First-principles data

r2SCAN predicts that the (112) surface of RuP4 (C2/c) (remark: may be polar) has a surface energy of 1.34 J/m².

r2SCAN+rVV10 predicts that the (010) surface of MoI3 (Pmmn) has a surface energy of 0.13 J/m².

r2SCAN predicts that a Ca2CrRe2O12(10-1) slab (No. 4) (spin-unpolarized) has a surface energy of 0.31 J/m².

r2SCAN predicts that an O3-NaScO2(10-17) slab (No. 166) has a surface energy of 1.02 J/m².

r2SCAN+rVV10 gives a Sr4Be6AlSi(10-11) slab (No. 187) a surface energy of 0.63 J/m².

r2SCAN+rVV10 predicts that an AlGe8As(01-15) slab (No. 160) (remark: may be polar) has a surface energy of 1.26 J/m².

r2SCAN gives an ordered Sr0.5Ca0.5MnBiH(102) slab (No. 99) (remark: may be polar) a surface energy of 0.63 J/m².

r2SCAN gives an Ir3Ge(101) slab (No. 140) a surface energy of 2.11 J/m².

r2SCAN+rVV10 predicts that the (110) surface of LuS2 (P21/c) has a surface energy of 0.82 J/m².

r2SCAN predicts that the (11-23) surface of K2TaNbO6 (R3m) has a surface energy of 0.93 J/m².

r2SCAN predicts that an YTiTaO6(10-11) slab (No. 143) has a surface energy of 0.93 J/m².

r2SCAN+rVV10 predicts that an ordered In0.5Al0.5Te(101) slab (No. 122) has a surface energy of 0.31 J/m².

r2SCAN+rVV10 predicts that the (11-20) surface of NaGeN (R3m) has a surface energy of 0.97 J/m².

r2SCAN+rVV10 predicts that the (100) face of (SF3)(BF4) (No. 197) has a surface energy of 0.04 J/m².

r2SCAN+D4 predicts that a Zr2PTe2(0001) slab (No. 166) has a surface energy of 0.14 J/m².

r2SCAN predicts that an AlNbO3(-111) slab (No. 2) has a surface energy of 1.01 J/m².

r2SCAN+rVV10 predicts that an InGeS(0001) slab (No. 164) has a surface energy of 0.13 J/m².

r2SCAN gives the (102) surface of Ca12Al8Sb15As (Pm) a surface energy of 0.59 J/m².

r2SCAN+rVV10 gives a CdSiAs2(110) slab (No. 112) a surface energy of 0.68 J/m².

r2SCAN gives a Si16BC14N(021) slab (No. 25) (remark: may be polar) a surface energy of 3.49 J/m².

r2SCAN+rVV10 predicts that a NaAl2GeAs(0001) slab (No. 156) (remark: may be polar) has a surface energy of 0.58 J/m².

r2SCAN predicts that a CaAg2Si2(001) slab (No. 129) has a surface energy of 0.87 J/m².

r2SCAN predicts that an ordered Ga0.2Al0.8N(118) slab (No. 119) has a surface energy of 3.01 J/m².

r2SCAN gives the (201) surface of CaTa2O6 (P42/mnm) a surface energy of 1.04 J/m².